HfZrTiSe6 (space group P312), sheet, 1 layer
functional: MACE-MPA-0 (machine-learned potential)
remark: doubtful: it includes the strain energy of another functional's geometry
formation energy: -1.25 eV/atom

Ir2P (space group Fm-3m)
functional: RPBE
remark: doubtful: it includes the strain energy of another functional's geometry
formation energy: -0.32 eV/atom

Ge1 Si4 Sn1 (space group Cm, No. 8)
functional: PET-OMat-S (machine-learned potential)
formation energy: 0.16 eV/atom

Cl6 Cr1 Ti1 (space group R3, No. 146)
functional: DFT-LDA
remark: doubtful: it includes the strain energy of another functional's geometry
formation energy: -1.60 eV/atom

Bi1 S2 Sb1 Se1, two-dimensional crystal
functional: DFT (PBE)
formation energy: -0.29 eV/atom

MoCrS2Se2 (space group P3m1)
functional: PBE+D3(BJ)
formation energy: -0.72 eV/atom

La1 Sb1 Te1 (space group P4/nmm, No. 129)
functional: MS2
remark: doubtful: it includes the strain energy of another functional's geometry
formation energy: -1.36 eV/atom

Pt3 S2 Se4 (space group C2/m, No. 12)
functional: rev-vdW-DF2
formation energy: -0.40 eV/atom

Ge1 O4 Sn1 (space group P2$_{1}$/c, No. 14)
functional: DFT (PBE)
formation energy: -1.57 eV/atom

Hg1 Se3 Sn1 (space group P3m1, No. 156)
functional: PBEsol+D3
remark: doubtful: it includes the strain energy of another functional's geometry
formation energy: -0.20 eV/atom

Al5 Au2 Cu3 (space group C2/m, No. 12)
functional: DFT (PBE)
formation energy: -0.26 eV/atom

Ga1 O3 Sc1 (space group R-3, No. 148)
functional: r2SCAN meta-GGA
remark: doubtful: it includes the strain energy of another functional's geometry
formation energy: -2.91 eV/atom

rock-salt YSb
functional: DFT (PBEsol)
formation energy: -1.20 eV/atom
lab value: formation enthalpy -53 kcal/mol (NaCl type)

ThCr2Si2-type BaRu$_{2}$As$_{2}$ (space group I4/mmm, No. 139)
functional: DFT (PBEsol)
formation energy: -0.67 eV/atom

Mg2 O6 Sn1 Zr1 (space group I4/m, No. 87)
functional: DFT (PBEsol)
formation energy: -2.35 eV/atom

Mo1 S2 Te2 W1 (space group Pm, No. 6), two-dimensional crystal, thickness 1 layer
functional: PBE+D3(BJ)
formation energy: -0.38 eV/atom

Au1 Co1 Th1 (space group P6$_{3}$/mmc, No. 194)
functional: r2SCAN meta-GGA
formation energy: -0.29 eV/atom

Fe2 O3 (space group R-3c, No. 167)
functional: DFT (PBE)
remark: doubtful: it includes the strain energy of another functional's geometry
formation energy: -1.28 eV/atom
lab value: Fe2 O3 (haematite, R-3c): formation enthalpy -824.2 kJ/mol (298.15 K)

rock-salt GdN
functional: DFT (PBE)
formation energy: -1.59 eV/atom
lab value: formation enthalpy -331 kJ/mol (rock salt)

Cu1 Ni1 (space group C2/m, No. 12)
functional: DFT-LDA
formation energy: 0.02 eV/atom

Ga2 O4 Pb1 (space group Ama2, No. 40)
functional: DFT (PBEsol)
formation energy: -1.73 eV/atom

Br3 Cl3 Rb2 Se1 (space group R-3m, No. 166)
functional: SevenNet-l3i5 (machine-learned potential)
remark: doubtful: it includes the strain energy of another functional's geometry
formation energy: -1.07 eV/atom

O8 Si3 Sn1 (space group Immm, No. 71)
functional: DFT (PBE)
formation energy: -2.22 eV/atom

Co2 Hf1 Si1 (space group P4/mmm, No. 123)
functional: PET-OMat-S (machine-learned potential)
formation energy: -0.45 eV/atom

Nb1 S8 Sn2 W1 (space group Cm, No. 8), two-dimensional crystal, thickness 1 layer
functional: DFT-LDA
remark: doubtful: it includes the strain energy of another functional's geometry
formation energy: -0.48 eV/atom

Co2 Hf1 Ni2 Si4 Zr1 (space group C2/m, No. 12)
functional: DFT-LDA
formation energy: -0.87 eV/atom

Hf1 S2 Se2 Zr1 (space group Cm, No. 8), two-dimensional crystal, thickness 1 layer
functional: DFT-LDA
remark: doubtful: it includes the strain energy of another functional's geometry
formation energy: -1.47 eV/atom

wolframite-type ScTaO4 (space group P2/c)
functional: r2SCAN meta-GGA
remark: doubtful: it includes the strain energy of another functional's geometry
formation energy: -3.51 eV/atom

Al3 B1 Ga2 N12 Sc6 (space group P31m, No. 157)
functional: DFT (PBE)
remark: doubtful: it includes the strain energy of another functional's geometry
formation energy: -1.25 eV/atom

InBP2 (space group R3m)
functional: optB86b-vdW
remark: doubtful: it includes the strain energy of another functional's geometry
formation energy: 0.15 eV/atom

Pt2 S1 Se4 Te1 Ti1, two-dimensional crystal
functional: rSCAN
remark: doubtful: it includes the strain energy of another functional's geometry
formation energy: -0.61 eV/atom

CrB-type VB (space group Cmcm)
functional: DFT (PBE)
formation energy: -0.86 eV/atom
lab value: formation enthalpy -138.49 kJ/mol (298 K)